r2SCAN+rVV10 gives Ta5Se2 (I4/mmm, No. 139) a bulk modulus B0 of 90 GPa. HSE06 gives TaAcO4 (Cmc21, No. 36) a mean atomic volume of 14.2 Å³ per atom.